{"formula": "Hf1 Si2 Zr2", "sg": "P4/mbm, No. 127", "case": "(110) face, terminated by a half layer of Hf, with Zr beneath", "xc": "r2SCAN meta-GGA", "work function [eV]": 3.42}
{"formula": "Cr1 Ga1 O6 Sn1", "sg": "P4_2nm, No. 102", "xc": "r2SCAN+U", "sizes of spin moments (with spin-orbit coupling, Cr) [μB]": 1.15, "net spin moment (with spin-orbit coupling) [μB per formula unit]": 1.00}
{"formula": "N2 O1 Sr1 W1", "sg": "P1, No. 1", "case": "manganese replacing tungsten, site 1a at 0.1 0.16 0.61", "xc": "DD-RSH-CAM", "remark": "further charges may be stable", "transition level above valence band (-1/-2) [eV]": 0.85, "transition level below conduction band (-1/-2) [eV]": 0.67}
{"formula": "Heusler Fe2VSi", "case": "(110) face, Fe2VSi-terminated, with Fe2VSi beneath", "xc": "r2SCAN meta-GGA", "moment within spheres of topmost atoms (Fe) [μB]": 2.20}